Computed values

AlGeSbTe in P3m1 | DFT-r2SCAN | ΔE_f: -0.23 eV/atom
K2PdBr6 in Fm-3m, temperature: 300, doping: 20 | a constant relaxation time in r2SCAN | thermopower at 300 K for electron doping of 10²⁰ cm⁻³ within the constant scattering time approximation: -107 uV/K | Seebeck coefficient at 300 K and a hole concentration of 10²⁰ cm⁻³ in the constant relaxation time approximation: 300 uV/K
CeRuN2H in P4/mmm | DFT-r2SCAN (remark: the magnetic order is undecided) | net magnetic moment μ: 0.19 μB/atom
BaPdAs in P-6m2 | DFT-r2SCAN | Drude plasma frequency calculated with r2SCAN: 4.30 eV | line resistivity at 8 nm linewidth and 300 K (square cross-section, r2SCAN): 32.3 micro-ohm cm | Ziman resistivity ρ_e-ph at T = 77 K (r²SCAN): 6.40 micro-ohm cm | temperature coefficient of resistivity (TCR) due to electron-phonon scattering at 300 K, calculated with r2SCAN: 0.35 % per K | electron transport lifetime τ_tr at 300 K (Drude model, r2SCAN): 8.4 fs | ρ_max/ρ_min over crystal directions in r2SCAN: 19.00